Calculated properties

Q: What does r2SCAN+rVV10 give for VCp2 adsorbed on bare Cu(111) (adsorbed as the whole molecule, 1.14 per square nanometre)?
A: The sum of the net atomic Bader charges over the adsorbate is 0.04 e, the ΔWF on adsorption is -1.12 eV and the magnitude of the net Hirshfeld spin moment on the adsorbate is 3.00 μB.

Task: estimate the DFT-PBEsol result for a-W<sub>80</sub>P<sub>20</sub> (generated by melt quenching) (remark: a learned potential made the glass).
Answer: smallest distance between two phosphorus atoms 2.39 Å, minimum P–W interatomic distance 2.28 Å and smallest distance between two tungsten atoms 2.49 Å

Task: estimate the DFT-PBEsol result for Al<sub>0.67</sub>Sc<sub>0.33</sub>N in the flat-layer P6_3/mmc-type hexagonal structure (planarity imposed), 2.08% of cation sites occupied by Lu (unstressed, disorder represented by a single Al<sub>31</sub>Sc<sub>16</sub>LuN<sub>48</sub> quasirandom cell) (remark: not checked against measurements).
Answer: ΔE vs. wurtzite (B4) 39.4 meV per formula unit

Q: What does DFT (LDA) give for an antiparallel bilayer of PtS2 on HfS2 midway between AbC AcB and AbC BaC stacking (stacking sequence read from the bottom up, capital letters denote anions, lattice-matched by strain) (remark: not checked against measurements)?
A: The ΔE vs. AbC AcB stacking is 22.73 meV per unit cell, the d<sub>int</sub> (distance between the layers' facing atomic planes) is 2.935 Å and the electrostatic potential step Δφ across the slab (vacuum above minus below) is -71.6 mV.

Task: estimate the transition-state theory on ωB97M(2)//PBE0-D3(BJ) result for the gas-phase reaction SiH3(NHEt) → SiH2 + EtNH2 (remark: not checked against measurements).
Answer: log10 of the high-pressure-limit rate constant in s⁻¹ at 200 °C -19.5, log10 of the high-pressure-limit rate constant in s⁻¹ at 300 °C -13.7 and log10 of the high-pressure-limit rate constant in s⁻¹ at 400 °C -9.7

Task: estimate the HSE06 on r2SCAN geometries (VASP) result for As_Al at the ISF on the (111) plane in cubic AlP in #216 (0 charge state, referenced to the corresponding site in the bulk) (remark: not checked against measurements).
Answer: site energy at 0.4 Å from the fault center toward the cation face (hexagonal stacking) -0.139 eV and segregation energy E<sub>seg</sub> (negative if favourable) in locally hexagonal stacking, 2.8 Å from the fault centre on the anion-face side -0.036 eV

Task: estimate the HSE06-D3(BJ) on r2SCAN+rVV10 geometries result for a pristine free-standing h-BN monolayer with one Br atom on its surface (at the landing position).
Answer: net magnetic moment 1 μB and theoretical band gap at Γ for a periodic sheet of 72 atoms 1.68 eV

Task: estimate the r2SCAN+rVV10 result for the reaction As (second layer) + Ge (top layer) → As (top layer) + Ge (second layer) (direct exchange between the top two layers; the two bonded atoms swap places directly, with no adatom or vacancy to help) on clean Ge-terminated Si(001)-(2×1) (in-plane supercell area 2.36 nm²) (remark: not checked against measurements; its electronic state is in doubt).
Answer: ΔE‡ 1.50 eV and ΔE‡_rev 2.03 eV

Q: What does RPBE-D3//r2SCAN+rVV10 give for HfCl4 adsorbed on bare β-Si3N4(10-10) (coverage 0.76 per nm², intact) (remark: not checked against measurements; partly dissociated, with a bond stretched by over 18%; at best metastable, as a reacted form is lower in r2SCAN+rVV10)?
A: The E<sub>ad</sub> (negative values indicate attraction to the surface) is -1.79 eV.

Task: estimate the HSE06 on r2SCAN geometries result for an In atom (bonded to 5 O and 1 H; to 5 O without the defect; 2.17 Å from the defect) at an O vacancy holding two H (charge 0; as two H on metals; the missing O was bonded to 1 In, 1 Ga and 1 Zn; nearest metals Ga at 1.9 Å, Zn at 2.3 Å, In at 2.5 Å, Ga at 2.8 Å and Ga at 3.1 Å) in amorphous InGaZnO<sub>4</sub> (remark: such values missed their lab check, which had only other elements; a learned potential made the glass; includes a lasting rearrangement of the glass).
Answer: ¹¹⁵In quadrupolar coupling constant C_Q 215 MHz

Q: What does transition-state theory on RPBE with PBEsol's prefactor give for a single Mo adatom at a B step (with a triangular microfacet) of Pt(111) (remark: the same calculation in r2SCAN+rVV10 missed its lab check on barriers; the adatom is metastable, as it's lower once it enters or rearranges the surface)?
A: The hop-over (roll-over) step-descent rate per path at 25 °C is 0.050 s⁻¹, the hop-over (roll-over) step-descent rate per path at 100 °C is 34 s⁻¹, the hop-over (roll-over) step-descent rate per path at 250 °C is 57000 s⁻¹ and the hop-over (roll-over) step-descent rate per path at 400 °C is 3.5e+06 s⁻¹.

Task: estimate the transition-state theory on rev-vdW-DF2//r2SCAN+rVV10 result for the reaction HfCp(NMe2)3 → C11H22HfN3* + H* (by C-H scission; HfCp(NMe2)3 = (cyclopentadienyl)tris(dimethylamido)hafnium) at a full inhibitor layer of 1,3-dimethylimidazol-2-ylidene (bound by IMe → C5H7N2* + ½ H2; 3.8 per nm²), less one molecule per cell, on bare Ru(0001) (1.57 nm² cell, gas at 10 Pa) (remark: not checked against measurements; with estimated vibrations).
Answer: Arrhenius activation energy of the reaction from the adsorbed state at 250 °C 1.35 eV, log10 of the rate constant from the adsorbed state in s⁻¹ at 250 °C -4.7 and log10 of the reaction probability per surface collision at 250 °C -15.7

Q: What does r2SCAN on r2SCAN+rVV10 geometries give for a surface Mo atom (bonded to 10 Mo, and to C and Zn of the adsorbate; 0.2 Å above the adsorbate-free surface's top heavy atom) beside intact adsorbed ZnEt2 on pristine Mo(110) (adsorption density 0.89 nm⁻²) (remark: at best metastable, as a reacted form is lower)?
A: The net Bader charge of the molybdenum atom in the ground state is 0.21 e and the atoms-in-molecules (AIM) charge on Mo with the core vacancy present and its charge counted is -0.25 e.

Task: estimate the LAK + a wind-force scattering model result for the jump of one host Cu atom into a neighboring Cu vacancy in CuAl2 in I4/mcm (4.24 Å jump with fractional vector -0.5, -0.5, 0) (remark: the same calculation in r2SCAN missed its lab check; the jump passes through an intermediate minimum).
Answer: electron-wind coefficient K = Z*<sub>wind</sub> ρ for current along the jump (negative for a push along the electron flow) -108 micro-ohm cm

Task: estimate the PBEsol ΔSCF on r2SCAN+rVV10 geometries result for a surface O atom (bonded to 3 Hf, and to Mo of the adsorbate; 1.1 Å below the adsorbate-free surface's top heavy atom) beside the adsorbed product of the step O-H* + MoOCl4 → O-MoOCl3* + HCl on hydroxylated monoclinic HfO2(-111), with 2.3 terminal OH and 2.3 bridging OH per nm² (coverage 0.76 per nm²) (remark: its lab check passed, but had no case like this; the product may have lower forms).
Answer: O 1s BE (vs. E<sub>vac</sub> of the adsorbate-free surface, one-point calibration to experiment) 535.34 eV and O 1s relative binding energy (substrate line set to zero) 0.00 eV

Task: estimate the PBEsol ΔSCF on r2SCAN+rVV10 geometries result for a surface O atom (bonded to 3 Al, and to Si of the adsorbate; 0.1 Å above the adsorbate-free surface's top heavy atom) beside the adsorbed product of the step SiMe3(NMe2) → SiMe3* + NMe2* on clean (0001)-oriented α-Al<sub>2</sub>O<sub>3</sub> surface (adsorption density 0.73 nm⁻²) (remark: its lab check passed, but had no case like this; the product may have lower forms).
Answer: O 1s BE (vs. E<sub>vac</sub> of the adsorbate-free surface, one-point calibration to experiment) 536.63 eV and O 1s relative binding energy (substrate line set to zero) 1.17 eV

Q: What does r2SCAN+rVV10//rev-vdW-DF2 give for the reaction Ni(iPr-dad)* → Ni* + iPr-dad* on Si-terminated NiSi2(111) (iPr-dad: 1,4-diisopropyl-1,4-diazabutadiene) (remark: this method puts whole depositions too far uphill)?
A: The ΔE of reaction with adsorbates at infinite separation is -0.31 eV.

Task: estimate the r2SCAN+rVV10 result for wurtzite ZnO doped with 25% Be on the cation sites (zero stress, one Zn<sub>36</sub>Be<sub>12</sub>O<sub>48</sub> special quasirandom structure (SQS), single-domain) (remark: not checked against measurements).
Answer: elastic stiffness coefficient c11 (Voigt notation) 245 GPa, elastic stiffness coefficient c12 (Voigt notation) 134 GPa, elastic stiffness coefficient c13 (Voigt notation) 116 GPa, elastic stiffness coefficient c33 (Voigt notation) 252 GPa and elastic stiffness coefficient c44 (Voigt notation) 51 GPa

Task: estimate the PBE0-D3(BJ)//ωB97X-D3(BJ) result for the gas-phase dissociative electron attachment e⁻ + GeMe2Cl2 → GeMeCl2 + CH3⁻ (remark: not checked against measurements).
Answer: thermodynamic energy threshold E<sub>thr</sub> at 0 K 3.35 eV

Task: estimate the DFT (r2SCAN) result for W on Ti's site in rutile TiO2 in P42/mnm (charge +2, atom: O with 1 W at 1.91 Å and 2 Ti at 2.05 to 2.06 Å, 1.9 Å from the defect).
Answer: net Bader charge on O in the ground state -1.15 e and O Bader charge variation ΔQ with respect to the perfect lattice 0.02 e

Q: What does scalar-relativistic LDA give for a pair of neutral Ca and Cs atoms in vacuum (lowest potential curve found, separated-atom asymptote set to zero) (remark: not checked against measurements)?
A: The two-body interaction energy at 1.2 Å separation is 91.64 eV, the two-body interaction energy at 1.3 Å separation is 65.48 eV, the two-body interaction energy at 1.4 Å separation is 47.23 eV, the two-body interaction energy at 1.5 Å separation is 33.91 eV, the two-body interaction energy at 1.6 Å separation is 24.58 eV and the two-body interaction energy at 1.8 Å separation is 13.01 eV.

Q: What does r2SCAN+rVV10 give for TiO<sub>2</sub>:Y,W (rutile, 2 Y_Ti + 1 W_Ti in 8 f.u.) (zero-stress geometry, most favorable configuration found, SG Imm2) (remark: not checked against measurements)?
A: The mean bond distance around Ti is 1.923 Å, the shortest Ti bond length is 1.786 Å, the ECN of Ti is 5.1, the largest Ti displacement magnitude u<sub>max</sub> from ideal positions is 0.41 Å, the mean bond distance around W is 1.810 Å and the shortest W bond length is 1.768 Å.

Q: What does DFT-PBEsol give for the perovskite polymorph of SrHfO<sub>3</sub> (P-1 phase, (110) film, biaxial strain of 0%, a ≤ b in pseudocubic notation) (remark: not checked against measurements)?
A: The length of lattice vector a is 4.066 Å, the b is 4.076 Å, the lattice constant c is 4.071 Å, the V per formula unit is 67.47 Å³, the mean metal–anion–metal bridging angle between octahedra is 156.5 ° and the largest absolute difference between a cell angle and 90° is 0.2 °.

Task: estimate the LC-ωPBE-D3(BJ)/SMD//B3LYP-D4 result for the GeH(SiH<sub>3</sub>)(OH)-H + HO<sub>2</sub>⁻ reaction (Ge-H oxidation in water, cluster model of SiGe) (with 3 extra water molecules treated explicitly, 1 mol L⁻¹ etchant, oxidation via a multistep mechanism) (remark: this method missed its lab check; no saddle was found, so a constrained structure stands in for it).
Answer: activation free energy from the separated reactants to the first transition state (Ge–O bond formation) at 25 °C 25.2 kJ mol⁻¹